DFT results

amorphous InGaZnO₄, O atom (bonded to 1 In, 1 Ga and 1 Zn; 3.67 Å from the defect) at interstitial H (charge -1; as a hydroxyl; nearest metals Ga at 2.5 Å, Ga at 2.7 Å, In at 2.8 Å, Ga at 3.2 Å and Zn at 3.2 Å) | r²SCAN (remark: not checked against measurements; a learned potential made the glass; it may ionize in a larger cell; metals trap two of the electrons, and in HSE06 such forms are almost never as stable as charge +1; includes a lasting rearrangement of the glass; without the cell's charged background, about 0.2 eV higher per unit of positive charge; with the core hole its sign may differ) | O 1s binding energy shift without final-state effects, relative to the O average in the defect-free film: -0.07 eV | ΔEB(O 1s, initial state) with respect to the same site in the defect-free cell: 0.10 eV